DFT results

Compound & Symmetry & Functional & Remark & Result \\
\hline
orthorhombic IrNi3Hf4 & Pmm2 & r2SCAN meta-GGA & - & real part ε_1 of the complex permittivity for 633 nm light -2.8; imaginary relative permittivity (2nk) at 633 nm 20 \\
tetragonal Pd7ScBa2P3 & I-4m2 & r2SCAN meta-GGA & - & interband part of Im ε(ω) at a photon energy of 3 eV 9.8; interband part of Im ε(ω) at a photon energy of 5 eV 6.0 \\
triclinic C17H16AgClN2 & P-1 & r2SCAN + SOC & - & valence-band spin splitting 0.00 meV; α (VB spin splitting) 0.00 eV Å; CB spin splitting 0.00 meV; conduction-band spin-splitting coefficient α 0.00 eV Å \\
orthorhombic Er3B5O12 & Pmna & r2SCAN shifted to the HSE06 gap & 4f levels left out & threshold energy for direct absorption of 1 per micrometer 7.49 eV; calculated E_onset − E_g 0.37 eV; threshold energy for direct absorption of 10 per micrometer 8.02 eV; absorption coefficient at 589 nm from direct transitions 0.00 per μm; theoretical maximum power conversion efficiency of a 0.5 μm thick solar cell from direct absorption 0.0 % \\